Computed values

| Compound | Case | Method | Remark | Lattice constant along the metal-oxygen chain axis [Å] | Lattice constant along the halogen-bridged axis [Å] | Vertical centre-to-centre distance between the highest and lowest atoms [Å] | Metal dimerization (long minus short metal-metal distance across the halogen bridges) [Å] | in-plane 2D polarization [pC/m] | Effective charge per metal atom averaged over the polar displacement [e] |
|---|---|---|---|---|---|---|---|---|---|
| monolayer NbOBr2 (NbOI2 type) | at +4% strain along the halogen-bridged axis with the other axis held, relaxed from a polar start | r²SCAN | not checked against measurements | 3.885 | 7.314 | 4.14 | 1.094 | 137 | 9.6 |